formula & space group & method & remark & mixing energy relative to Ta6Mo5Co and Ta6W5Co in the Immm structure [meV per atom] \\
\hline
Ta6MoW4Co & Imm2 & optB88-vdW & doubtful: it includes the strain energy of another functional's geometry & 2.289 \\
CoW3Mo2Ta6 & Immm & optB88-vdW & doubtful: it includes the strain energy of another functional's geometry & 4.586 \\